Calculated properties

orthorhombic Au-Sn compound Au2Sn in Pnma by r2SCAN → mass density 13.63 g/cm³, formation energy with respect to competing phases 52 meV atom⁻¹, cohesive energy per atom 3.40 eV per atom, N(EF) 0.32 per eV per atom
monoclinic PtSi2P2 in Cc by r²SCAN+rVV10 → atomic volume 17.0 Å3/atom
rhombohedral barium cyanate (BaC2O2N2) in R-3 by r²SCAN+rVV10 → net magnetization 0.00 μB per atom
theta-aluminium oxide by HSE06 → net magnetization 0.00 μB per atom
tetragonal rubidium ruthenium phosphide RbRuP in P4/nmm by r2SCAN → phonon-limited resistivity along the most conductive direction at room temperature 23.44 μΩ-cm, maximum-to-minimum directional resistivity ratio 3.61, phonon-limited resistivity at 77 K from the Ziman formula (r2SCAN) 3.83 μΩ-cm, temperature coefficient of the phonon-limited resistivity at room temperature in r2SCAN 0.396 % per K, Drude relaxation time at room temperature (r2SCAN) 27.6 fs, Drude plasma frequency calculated with r2SCAN 2.40 eV
cubic Sc-Co-Al compound ScCo2Al in Fm-3m by r²SCAN, for the best-conducting or the mean polarisation (remark: above a zero of ε1 at 1.13 eV that is too damped to count) → lowest plasmon energy for the most conductive or the average polarisation 16.05 eV
tetragonal strontium palladium sulfide SrPdS2 in P4/mbm by r2SCAN → atomic volume 21.2 Å3/atom
monoclinic rhodium ditelluride (RhTe2) in C2/m by r2SCAN → formation energy from the elements -0.47 eV per atom